{"compound": "*CH3C(CH)C(CH2)CH3 → *CH3C(CH)C(CH)CH3 + *H over Ru(10-11)", "method": "harmonic transition-state theory on optB88-vdW//rev-vdW-DF2", "remark": "the same calculation in rev-vdW-DF2 missed its lab check on barriers", "log10 of the forward rate constant in s⁻¹ (200 °C)": 10.3, "log10 of the forward rate constant in s⁻¹ (300 °C)": 10.8, "log10 of the forward rate constant in s⁻¹ (400 °C)": 11.1, "log10 of the backward rate constant in s⁻¹ (300 °C, per site at unit coverages)": 5.6}
{"compound": "the reaction MoO2Cl2* + Si* → MoO2Cl* + SiCl* on Mo(111)", "method": "harmonic transition-state theory on optB88-vdW//rev-vdW-DF2", "remark": "the same calculation in rev-vdW-DF2 missed its lab check on barriers", "log10 of the forward rate constant in s⁻¹ (200 °C, per site at unit coverages)": 7.4, "log10 of the forward rate constant in s⁻¹ (300 °C, per site at unit coverages)": 8.6, "log10 of the forward rate constant in s⁻¹ (400 °C, per site at unit coverages)": 9.5}